| Formula | Case | Functional | Remark | Quadrupole coupling C_Q of ¹⁷O [MHz] | Field-gradient asymmetry η |
|---|---|---|---|---|---|
| a-InGaZnO$_{4}$ (low density, 5.53 g/cc) | O atom (bonded to 2 Ga and 1 Zn; 2.49 Å from the defect) at an O vacancy (charge +2; the missing O was bonded to 2 Ga and 2 Zn; nearest metals Zn at 2.1 Å, Ga at 2.3 Å, Ga at 2.4 Å, Zn at 2.4 Å and Ga at 2.9 Å) | r2SCAN | such values missed their lab check; a learned potential made the glass | 5.80 | 0.38 |